Computed values

DFT-PBEsol gives the band of the wag of NH2 bonded to Hf and Si (mixed with the twist of NH2 bonded to Hf and Si; the higher in wavenumber of 2 such; one mode per cell) at the reacting site before the step N-H* + N-Hf(NH2)3* → (N)2Hf(NH2)2* + NH3 (earlier: HfCl4 binds at N-H and loses Cl as HCl, then NH3 replaces the grafted group's Cl with NH2, releasing HCl (three times)) on β-Si₃N₄(0001) with surface densities of 6.0 nm⁻² for NH₂ and 6.0 nm⁻² for NH (cell area 1.5 nm²) (remark: not checked against measurements) an infrared band strength per cell for out-of-plane polarisation of 23 km/mol.
r2SCAN+rVV10 predicts that a gain peak (mostly the O-H stretch of OH bonded to Si) in the infrared difference spectrum (after less before, reacting groups only, field normal to the surface, 20 cm-1 line width) of the step Ga-O-H* + HfCl4 → Ga-O-HfCl3* + HCl (earlier: GaMe3 binds at O-H and loses Me as CH4, then H2O replaces the grafted group's Me with OH, releasing CH4 (twice)) on α-cristobalite SiO2(101) with 4.9 single silanols per nm² (1.6 nm² cell) (remark: such values missed their lab check in r2SCAN+rVV10; the product may have lower forms) has an ω_harm of 3819 cm^-1.
r2SCAN + T-matrix and Boltzmann transport predicts that Ruᵢ in wurtzite aluminum nitride (P6₃mc) (+2 charge state, 1 × 10²⁰ defects per cm³, excluding scattering by free carriers, isotropic average) (remark: this method missed its lab check on dopants that give free carriers; the defect's scattering is probably a little low) has a lattice thermal conductivity suppression (1 − κ_L/κ_L,0) at 300 K of 66 % and an increase in inverse thermal conductivity at 300 K of 5.7 m K/kW.
rev-vdW-DF2 gives SiF2N(CH3)2 adsorbed on Si-terminated ZrSi2(021) (axes c < a < b) a shortest adsorbate-surface Si-Si bond length of 2.32 Å, a nearest-neighbour Si_ads–Zr_surf distance of 3.36 Å, a nearest-neighbour F_ads–Zr_surf distance of 2.57 Å, a C–N bond distance in the adsorbate of 1.46 Å, a N–Si bond distance in the adsorbate of 1.70 Å and a maximum Si–F bond distance in the adsorbate of 1.65 Å.
DFT (r2SCAN) gives B on Ga's site next to a vacancy of N in wurtzite GaN (P63mc) (charge +3, Cs symmetry, atom: the defect's B, with 3 N as neighbours) a largest wavenumber from the one-atom partial Hessian (rest of the lattice frozen) of 822 cm^-1, a single-atom vibrational frequency along the axis of intermediate stiffness with all other atoms frozen of 801 cm^-1 and a lowest principal Einstein frequency of the atom with the rest of the lattice held fixed of 667 cm^-1.
r2SCAN with a full core hole gives an O atom (of a hydroxyl; neighbours Ga at 1.89 Å (which has 4 O), Zn at 2.10 Å (5 O), Zn at 2.21 Å (4 O); H at 0.977 Å; 0.98 Å from the defect) at interstitial H (charge +1; as a hydroxyl; nearest metals Zn at 2.3 Å, Ga at 2.5 Å, Ga at 2.6 Å, Zn at 2.7 Å and Ga at 3.1 Å) in amorphous multicomponent oxide with In, Ga and Zn cations in a mole ratio of 1:3:6 (broadened by 1 eV, energy scale aligned to the experimental peak of ZnO) (remark: not checked against measurements; a learned potential made the glass) an oxygen K-shell absorption cross-section σ at the spectrum's only peak of 1.60 Mb.
LAK on r2SCAN geometries gives an O atom (bonded to 2 In and 1 Zn at 1.92 to 2.11 Å) in amorphous multicomponent oxide with In, Ga and Zn cations in a mole ratio of 3:2:1 (non-defective cell, melt-quench realization 3) (remark: such values missed their lab check; a learned potential made the glass) a C_Q(¹⁷O) of 3.30 MHz.
DFT (r2SCAN) gives an O atom (bonded to 2 In and 2 Zn; 3.24 Å from the defect) at an O vacancy holding one H (charge -1; as H on metal; the missing O was bonded to 4 Zn; nearest metals Zn at 1.7 Å, Zn at 1.7 Å, Zn at 1.9 Å, Zn at 2.3 Å and Zn at 3.2 Å) in non-crystalline In-Zn oxide of metal composition In:Zn = 1:2 (remark: not checked against measurements; a learned potential made the glass; it may ionize in a larger cell; metals trap two of the electrons, and in HSE06 such forms are almost never as stable as charge +1; without the cell's charged background, about 0.2 eV higher per unit of positive charge; with the core hole its sign may differ) a ΔE_B(O 1s, initial state) with respect to the pristine-film O average of 0.26 eV and an O 1s binding energy shift without final-state effects, relative to the same atom in the absence of the defect of 0.23 eV.
r2SCAN+rVV10 gives the reaction O-H* + GeMe4 → O-GeMe3* + CH4 (first ligand exchange) on hydroxylated α-Al₂O₃(0001) (15.3 bridging OH nm⁻²) (1.37 nm² supercell) a slab HOMO energy vs. vacuum after reaction (any gas-phase product removed) of -4.36 eV, an energy of the slab's lowest unoccupied state relative to the vacuum level after reaction and removal of any gas-phase product of -0.56 eV and an outward dipole of the supercell after the reaction and removal of any gaseous by-product, minus that of the pre-reaction surface of 0.12 e Å.
PBEsol on rescaled r2SCAN geometries gives a freestanding 0.87-nm-thick (111)-oriented thin film of titanium disilicide (Fddd) (a the shortest and c the longest lattice parameter, 14-atomic-layer film, Si-terminated top and bottom by a cut 0.28 Å above the next Si layer, F coverage of 4.4 atoms/nm² as an ordered layer on the top face, temperature 300 K, transport direction [11̄0]) (remark: not checked against measurements) a Sharvin conductance per unit width of 4.04 G₀/nm, a ballistic conductance per unit cross-sectional area of 0.362 ×10¹⁵ S/m², a ballistic conductance per unit area relative to bulk of 0.580 and a bulk-normalized conductivity (CRTA, same τ as bulk) of 0.300.
B3LYP-D4/C-PCM gives Si-O bond breaking by H₃PO₄(aq) in SiO₂ modeled as a Si(OH)₃-OSi(OH)₃ cluster (explicit solvation by 6 further H2O, 1 mol dm⁻³ etchant, by an associative mechanism) (remark: this method missed its lab check) a free-energy increase ΔG at 25 °C between the two states identified by ωB97M-V as setting the barrier of 49.4 kJ/mol.
DFT-PBEsol gives Zn₀.₆₇Mg₀.₃₃O (wurtzite), Ca content 16.7% of cation sites (stress-free, one Zn₂₄Mg₁₆Ca₈O₄₈ SQS, homogeneous ferroelectric reversal along the path through the layered-hexagonal nonpolar reference) (remark: not checked against measurements) an energy of the switched state relative to the initial state, with the dopant sites unchanged of -3.3 meV per formula unit and a spontaneous polarisation along c, taken as half the switched charge of 71.8 μC/cm2.
DFT (r2SCAN) predicts that O at the Σ19 (116)[11̄0] symmetric tilt grain boundary in bcc W (one segregated atom for every 0.62 nm² of boundary) (remark: only its sign was checked against measurements; the host has moments that may be an artifact) has a Rice-Wang change in cleavage work per impurity atom (negative when embrittling), impurity at its minimum-energy site on either cleaved surface of -1.67 eV and an areal change in separation energy caused by the solute, for the most favorable site on either fracture surface of -0.43 J m-2.
DD-RSH-CAM gives Auᵢ in tantalum(V) nitride (Cmcm) (remark: this charge state isn't settled) a nearest-neighbour distance d_NN of Au (neighbour: N), charge +3 of 2.09 Å and a nearest-neighbour distance d_NN of Au (neighbour: N), charge +1 of 2.11 Å.
DFT (r2SCAN) gives beryllium on the silicon site at the undissociated screw dislocation in silicon (Fd3̄m) (Burgers vector 1/2⟨110⟩, line along ⟨110⟩, core structure: glide set, reconstructed with a double period, one defect per 15.4 Å of line) (remark: this method missed its lab check) a segregation energy from the bulk (charge state -2) to the dislocation core (charge state -1), Fermi level at mid-gap, sign chosen so that positive means attraction of 0.47 eV, a segregation energy to the dislocation for charge state 0, sign chosen so that positive means attraction of 0.76 eV, a segregation energy to the dislocation for charge state -1, sign chosen so that positive means attraction of 0.57 eV and a segregation energy to the dislocation for charge state -2, sign chosen so that positive means attraction of 0.31 eV.
PBE0-D3(BJ)//ωB97X-D3(BJ) predicts that the gas-phase ligand exchange SiH(CH3)3 + SiH4 → SiH2(CH3)2 + SiH3CH3 (remark: not checked against measurements) has a Δ_rH(298 K) of 3.8 kJ/mol.
r2SCAN+rVV10//rev-vdW-DF2 predicts that HCO on F/Rh(111) at an F precoverage of 9.9 atoms/nm² (surface cell area 1.01 nm²) (remark: the same calculation in rev-vdW-DF2 missed its lab check on clean surfaces; the slab's lower magnetic state isn't used) has an energy of formation from CH₄(g), H₂O(g) and H₂(g) of 1.53 eV.
DFT (r2SCAN) predicts that Ce_Zn in ordered Mg₀.₅Zn₀.₅O (Pmc2₁) (alloy with ordered site occupancies) has an unpaired electron count at charge +2 of 0.0, an unpaired electron count at charge +1 of 1 and a local magnetic moment on the Ce atom in charge state +1, within its PAW sphere of 0.94 μ_B.
binary-encounter-Bethe (BEB) theory on G0W0 levels//ωB97X-D3(BJ) predicts that gaseous SnEt2Cl (name: chlorodiethyltin) (remark: not checked against measurements) has a k_ion (Maxwellian electrons, k_BT = 2 eV) of 7.2e-16 m³/s, a k_ion (Maxwellian electrons, k_BT = 3 eV) of 5.2e-15 m³/s, a k_ion (Maxwellian electrons, k_BT = 5 eV) of 3.2e-14 m³/s and a k_ion (Maxwellian electrons, k_BT = 10 eV) of 1.5e-13 m³/s.
HISS gives a missing oxygen atom near the interface of o-HfO₂(100) on a-Al₂O₃ (4.6 Å into the orthorhombic HfO2 from interface 2, at a site bonded to 3 Hf, Fermi level at the VBM of orthorhombic HfO2, against O2 molecules) (remark: one site in one model; not checked against measurements) a defect formation energy E_f for q = +2 of -1.95 eV, a defect formation energy E_f for q = +1 of 2.26 eV, a defect formation energy E_f for q = 0 of 7.03 eV, a defect formation energy E_f for q = -1 of 13.28 eV and a defect formation energy E_f for q = -2 of 19.19 eV.
r2SCAN ΔSCF on r2SCAN+rVV10 geometries predicts that a C atom (in C3H7O; bonded to H, O and 2 C) of reacted iPrOH (split into C3H7O (on Ti) and H (on Ti)) on pristine Ti(0001) (θ = 0.84 nm⁻²) (remark: not checked against measurements; other products may be lower) has a core-level C 1s binding-energy shift (relative to C bonded to H, O and 2 C in gaseous iPrOH, after adding the adsorbate-free surface's work function) of -0.91 eV, an initial-state part of the C 1s shift (relative to C bonded to H, O and 2 C in gaseous iPrOH, after adding the adsorbate-free surface's work function) of 1.71 eV and a final-state (screening) part of the C 1s shift (relative to C bonded to H, O and 2 C in gaseous iPrOH, after adding the adsorbate-free surface's work function) of -2.62 eV.
DFT (r2SCAN) predicts that Ti_Hf in ordered Hf₀.₅Zr₀.₅O₂ (Pc) (total magnetic moment 2 μB for q = +2 and 1 μB for q = +1) (remark: the same atoms are lower as another defect; one charge would lose its carrier to a band; such energies were too low in their lab check) has a vertical emission energy for radiative capture of an electron by the defect in charge state +2 of 3.73 eV.
r2SCAN+rVV10 predicts that the etch step (*Ge)(*GeH)2GeH + N2O(g) → (*Ge)(*GeH)GeH-O-*GeH + N2(g) (N2O inserting O into the Ge-Ge chain bond) on Ge(110), with one H on each top Ge atom (1.36 nm² cell) has a zero-point contribution to the adsorption energy of the reactant of 0.01 eV and a ZPVE term in ΔE_r (sep. reactants → sep. products) of -0.05 eV.
PBEsol ΔSCF on r2SCAN+rVV10 geometries gives a Ti atom (bonded to 4 Br, and to Co and 3 Si of the surface) of intact adsorbed TiBr4 on clean CoSi₂(111) surface with Si–Co–Si trilayer termination (θ = 0.91 nm⁻²) (remark: not checked against measurements; partly dissociated, with a bond stretched by over 18%; at best metastable, as a reacted form is lower; less sure for a transition metal in a compound) a Ti 2p3/2 BE shift from Ti with 4 bonded Br neighbors in TiBr₄ vapor (WF of the adsorbate-free surface added) of -3.58 eV.
r2SCAN ΔSCF on HSE06 geometries predicts that an O atom (bonded to 3 Al at 1.79 to 1.94 Å; 4.3 Å from the defect's centre; 4.4 Å into the amorphous Al2O3 from the other interface) at an O vacancy (charge +2; 3.3 Å into the amorphous Al2O3 from the interface) in a stack of a-Al₂O₃-coated a-In₃GaZn₂O₈ (remark: atoms' shifts narrowly missed their lab check; one small model of the interface; includes a wider rearrangement of the stack) has an E_B − ⟨E_B⟩ for O 1s (average taken inside the amorphous Al₂O₃ without the defect) of 0.97 eV.
DFT (r2SCAN) predicts that P on Si's site next to S on C's site in 4H-SiC (P63mc) (4H polytype, charge +1, Cs symmetry, local vibrational mode: the 2nd highest of 3, mostly of atoms other than the defect's P, in a phonon gap) has a kinetic energy fraction of the mode localized on a C neighbor at 1.81 Å from the defect P of 0.45, a fraction of the mode's kinetic energy on a C atom 1.80 Å from the defect's P atom (larger fraction of 2 such atoms) of 0.14, a fraction of the mode's kinetic energy on a Si atom 2.48 Å from the defect's P atom (larger fraction of 2 such atoms) of 0.10, a kinetic energy fraction of the mode localized on the smaller contributor of the 2 C neighbors at 1.80 Å from the defect P of 0.06, a kinetic energy fraction of the mode localized on the smaller contributor of the 2 Si neighbors at 2.48 Å from the defect P of 0.03 and a proportion of the vibrational mode's kinetic energy localised on the phosphorus of the defect of 0.02.
DFT (r2SCAN) predicts that InP (F-43m) with Sc on 6.25% of the In sites (1.2×10²¹ cm⁻³) (periodic array of neutral dopants, at the undoped r2SCAN+rVV10 lattice, site symmetry -43m) (remark: not checked against measurements) has a mean bond distance between the scandium atom and its first neighbours of 2.550 Å, a distance of Sc from the ideal lattice position of 0.00 Å and a mean undoped-host bond length at the substitution site of 2.549 Å.
rev-vdW-DF2 gives atomic N on the Si-terminated NbSi2(10-12) surface (1.0 N atoms/nm², most stable site) a wavenumber ν̃ of the lowest of three localised nitrogen vibrations in a static lattice of 353 cm^-1, a vibrational wavenumber of N in the frozen host (intermediate mode of three) of 425 cm^-1 and a highest of the three N normal-mode frequencies in a rigid host of 672 cm^-1.
DFT-PBEsol gives the band of the C-C stretch of CH2 bonded to C and Si (mixed with the rock of CH3 bonded to C; wag of CH2 bonded to C and Si; the higher in wavenumber of 2 such; one mode per cell) at the reacting site after the step O-H* + Si(nPr)Cl3 → O-Si(nPr)Cl2* + HCl on HfO₂(1̄11) (monoclinic, hydroxylated, terminal OH 2.3/nm², bridging OH 2.3/nm²) (cell area 1.3 nm²) (remark: the product may have lower forms) an average interatomic distance in the bonds that stretch of 1.525 Å.
ωB97M-V/SMD//B3LYP-D4 gives the first intermediate in the aqueous cleavage of the Si-O bond of Si(OSiH3)(OH)2-OH (a cluster model of SiO2) by HF with H3PO4 (3 further explicit waters, etchant at 1 mol/L, its parts already together, associative path; at this point: adduct) a WBI of the Si–O bond to the leaving group of 0.65, a charge of the central Si in Knizia's intrinsic atomic orbital scheme of 1.91 e, a q_IAO(leaving O) of -0.85 e and a Si-F WBO (newly formed bond) of 0.47.
RPBE//rev-vdW-DF2 predicts that the reaction Mo(CH2CHCH2)Cp(CO)2(g) + 7 H2(g) → Mo(s) + CH2CCH2(g) + 2 CO(g) + 5 CH4(g) (remark: this method missed its lab check, putting depositions too far uphill) has a ΔE_rxn (electronic) of -3.44 eV, a Gibbs reaction energy at 200 °C, all gases at 1 bar each of -3.31 eV, a Gibbs reaction energy at 300 °C, all gases at 1 bar each of -3.46 eV and a Gibbs reaction energy at 400 °C, all gases at 1 bar each of -3.58 eV.
r2SCAN molecular dynamics gives the recoil ejection of Cl from the surface of initially bare cubic TaN(100), then modified (N replaced by 3 Cl: 5.2 per nm²) (one trajectory with 5.059 eV imparted along the outward normal to the topmost atom, Cl, held to the surface by 4 Cl-Ta bonds, 0.77 nm² surface cell at 0 K) (remark: the fragment may still share charge with the slab where its flight was stopped) a force pulling the Cl atom back toward the surface at 10 fs of 1.71 eV/Å, a force pulling the Cl atom back toward the surface at 21.41 fs of 1.83 eV/Å, a force pulling the Cl atom back toward the surface at 34.43 fs of 1.47 eV/Å, a force pulling the Cl atom back toward the surface at 46.85 fs of 1.15 eV/Å, a force pulling the Cl atom back toward the surface at 63.48 fs of 0.72 eV/Å and a force pulling the Cl atom back toward the surface at 80.32 fs of 0.42 eV/Å.